DFT results

Q: What does DFT-PBEsol give for a neutral F interstitial (F$_{\mathrm{i}}$) in Ga$_{3}$Al$_{2}$BAs$_{6}$ in P3m1 (48-atom supercell, referenced to the pure elements)?
A: The formation energy E$_{f}$ is -3.1 eV.

Q: What does DFT-HSE06 give for a neutral O vacancy (site 2 of 2) in MgGa2HfO6 in R3 (40-atom cell, from the pure elements) (remark: doubtful: it includes the strain energy of another functional's geometry)?
A: The formation energy E$_{f}$ is 5.1 eV.

Task: estimate the r2SCAN+SOC result for a neutral Sb antisite on the In site (SbIn) (site 4 of 4) in In$_{2}$AlAsSb$_{2}$ in Pm (24-atom supercell, referenced to the pure elements) (remark: doubtful: it includes the strain energy of another functional's geometry).
Answer: formation energy E$_{f}$ 1.7 eV

Task: estimate the DFT-PBEsol result for a neutral vacant Sr site (VSr) in ordered Sr$_{0.5}$Ca$_{0.5}$Ag in Pmma (32-atom supercell, referenced to the pure elements).
Answer: formation energy E$_{f}$ 2.1 eV

Task: estimate the r2SCAN+D3(BJ) result for a neutral vacant Cl site (VCl) (site 1 of 3) in cesium silver chloride (Cs$_{2}$AgCl$_{3}$) in Pnma (48-atom supercell, referenced to the pure elements) (remark: doubtful: it includes the strain energy of another functional's geometry).
Answer: formation energy E$_{f}$ 4.0 eV

Task: estimate the DFT-r2SCAN result for a neutral Cu interstitial (Cu$_{\mathrm{i}}$) in rubidium chromium selenide (RbCrSe$_{2}$) in R3m (28-atom supercell, referenced to the pure elements).
Answer: formation energy E$_{f}$ 1.5 eV

Task: estimate the DFT (LDA) result for a neutral As antisite on the Al site (AsAl) (site 3 of 3) in indium gallium aluminum arsenide (InGa$_{3}$Al$_{3}$As$_{7}$) in R3m (42-atom supercell, referenced to the pure elements) (remark: doubtful: it includes the strain energy of another functional's geometry).
Answer: formation energy E$_{f}$ 2.2 eV

Q: What does SevenNet-l3i5 (machine-learned potential) give for a neutral Sn antisite on the Si site (SnSi) (site 4 of 5) in tin silicide (Sn$_{7}$Si$_{5}$) in Pm (supercell size: 24 atoms, chemical potential limit: Si-rich)?
A: The formation energy E$_{f}$ is -0.3 eV.

Q: What does DFT-HSE06 give for a neutral Rh-on-Al antisite (site 4 of 4) in Rh2Ni5Al7 in P2/m (28-atom cell, from the pure elements) (remark: doubtful: it includes the strain energy of another functional's geometry)?
A: The formation energy E$_{f}$ is 2.3 eV.

Q: What does DFT-PBEsol give for a neutral Ag antisite on the Te site (Ag$_{\mathrm{Te}}$) (4-fold site) in vanadium silver telluride (V$_{4}$AgTe$_{8}$) in I$\bar{4}$m2 (26-atom supercell, referenced to the pure elements)?
A: The formation energy E$_{f}$ is 1.8 eV.

Q: What does DFT (LDA) give for a neutral vacant O site (VO) (site 1 of 4) in magnesium copper oxide (Mg$_{7}$CuO$_{8}$) in P4/mmm (64-atom supercell, referenced to the pure elements) (remark: doubtful: it includes the strain energy of another functional's geometry)?
A: The formation energy E$_{f}$ is 6.1 eV.

Task: estimate the DFT-HSE06 result for a neutral vacant Nb site (VNb) (site 2 of 4) in Nb-Ru compound Nb$_{15}$Ru in Pm$\bar{3}$m (supercell size: 32 atoms, chemical potential limit: Nb-rich) (remark: doubtful: it includes the strain energy of another functional's geometry).
Answer: formation energy E$_{f}$ 2.3 eV

Task: estimate the DFT-r2SCAN result for a neutral Zr interstitial in Zr2Sn in I4/mmm (27-atom cell, Sn-rich).
Answer: formation energy E$_{f}$ 5.7 eV

Task: estimate the MACE-MPA-0 (machine-learned potential) result for a neutral Mn vacancy in a sheet of Mn2GeI6 (36-atom cell, from the pure elements) (remark: not the ground state).
Answer: formation energy E$_{f}$ 1.2 eV

Task: estimate the DFT-PBEsol result for a neutral In antisite on the Ca site (InCa) in Ca-Pt-In-Ga compound Ca$_{2}$Pt$_{3}$InGa$_{4}$ in P$\bar{4}$m2 (30-atom supercell, referenced to the pure elements).
Answer: formation energy E$_{f}$ 2.3 eV

Task: estimate the DFT-PBEsol result for a neutral vacant P site (VP) (site 1 of 4) in GaAl$_{4}$P$_{4}$As in Cm (30-atom supercell, referenced to the pure elements).
Answer: formation energy E$_{f}$ 4.2 eV

Q: What does r2SCAN+rVV10 give for a neutral Se interstitial (Se$_{\mathrm{i}}$) in sodium chromium selenide (NaCr$_{5}$Se$_{8}$) in C2/m (28-atom supercell, referenced to the pure elements) (remark: doubtful: it includes the strain energy of another functional's geometry)?
A: The formation energy E$_{f}$ is 1.2 eV.

Task: estimate the DFT-PBEsol result for a neutral O interstitial in KMnF4 in P21/c (24-atom cell, from the pure elements).
Answer: formation energy E$_{f}$ 2.3 eV

Task: estimate the DFT-PBEsol result for a neutral He interstitial (He$_{\mathrm{i}}$) in thallium copper indium chloride (TlCu$_{2}$InCl$_{6}$) in R$\bar{3}$ (40-atom supercell, referenced to the pure elements).
Answer: formation energy E$_{f}$ 0.1 eV

Task: estimate the DFT (LDA) result for a neutral Zr antisite on the Hf site (ZrHf) (site 2 of 4) in Hf$_{4}$ZrS$_{6}$Se$_{4}$ in P3m1 (45-atom supercell, referenced to the pure elements) (remark: doubtful: it includes the strain energy of another functional's geometry).
Answer: formation energy E$_{f}$ 0.0 eV

Task: estimate the DFT-HSE06 result for a neutral vacant Mg site (VMg) (site 3 of 3) in Mg-Ru compound Mg$_{3}$Ru in I4/mmm (supercell size: 32 atoms, chemical potential limit: Ru-rich) (remark: doubtful: it includes the strain energy of another functional's geometry).
Answer: formation energy E$_{f}$ 1.1 eV

Q: What does DFT-r2SCAN give for a neutral Y-on-Nb antisite in Y2Nb2C3 in P-1 (35-atom cell, from the pure elements)?
A: The formation energy E$_{f}$ is 0.9 eV.

Q: What does optB88-vdW give for a neutral Cd interstitial (Cd$_{\mathrm{i}}$) in ordered Mg$_{0.2}$Cd$_{0.8}$S in I$\bar{4}$m2 (30-atom supercell, referenced to the pure elements) (remark: doubtful: it includes the strain energy of another functional's geometry)?
A: The formation energy E$_{f}$ is 3.1 eV.

Q: What does DFT-HSE06 give for a neutral S interstitial in Rb2CoNi2S4 in Fmmm (36-atom cell, from the pure elements)?
A: The formation energy E$_{f}$ is 0.7 eV.

Task: estimate the r2SCAN-L result for a neutral V vacancy in VMo2CrO6 in R3 (40-atom cell, from the pure elements) (remark: doubtful: it includes the strain energy of another functional's geometry).
Answer: formation energy E$_{f}$ 2.1 eV

Q: What does DFT-HSE06 give for a neutral vacant Ag site (VAg) (next to 4 Ag, 2 Mo and 6 W) in W-Mo-Ir-Ag compound WMoIrAg in Pmm2 (32-atom supercell, referenced to the pure elements) (remark: doubtful: it includes the strain energy of another functional's geometry)?
A: The formation energy E$_{f}$ is 1.7 eV.

Q: What does DFT-r2SCAN give for a neutral vacant I site (VI) in Eu$_{2}$PI in R$\bar{3}$m (28-atom supercell, referenced to the pure elements)?
A: The formation energy E$_{f}$ is 3.9 eV.

Task: estimate the PET-OMAD-S (machine-learned potential) result for a neutral vacant Hf site (VHf) (next to 5 Hf, 1 Nb and 8 Zn) in Hf-Nb-Zn compound Hf$_{4}$NbZn$_{5}$ in P4/mmm (40-atom supercell, referenced to the pure elements).
Answer: formation energy E$_{f}$ 1.8 eV

Q: What does r2SCAN+D3(BJ) give for a neutral vacant Ga site (VGa) (site 3 of 4) in In$_{2}$Ga$_{2}$SSe$_{3}$ in P1 (32-atom supercell, referenced to the pure elements) (remark: doubtful)?
A: The formation energy E$_{f}$ is 2.5 eV.

Q: What does DFT (LDA) give for a neutral vacant Ca site (VCa) in sodium calcium chromium hydride (NaCaCrH$_{6}$) in F$\bar{4}$3m (36-atom supercell, referenced to the pure elements) (remark: doubtful: it includes the strain energy of another functional's geometry)?
A: The formation energy E$_{f}$ is 5.5 eV.

Task: estimate the PET-OMAD-S (machine-learned potential) result for a neutral Pd antisite on the La site (PdLa) (12-fold site) in lanthanum palladium silicide (La$_{2}$Pd$_{5}$Si$_{2}$) in P4/mmm (36-atom supercell, referenced to the pure elements).
Answer: formation energy E$_{f}$ 2.1 eV

Q: What does DFT-HSE06 give for a neutral Si vacancy (next to 4 Ge, 1 Hf, 5 Si and 4 Ti) in HfTi3Ge2Si6 in C2 (36-atom cell, from the pure elements) (remark: doubtful: it includes the strain energy of another functional's geometry)?
A: The formation energy E$_{f}$ is 2.5 eV.